compound & space group & method & remark & average electron effective mass [m_0] \\
\hline
triclinic ZnCuP$_{2}$O$_{7}$ & P1 & HISS & doubtful & 2.29 \\
tetragonal In$_{2}$Al$_{5}$P$_{7}$ & I$\bar{4}$m2 & rMS-RPBEl & - & 0.38 \\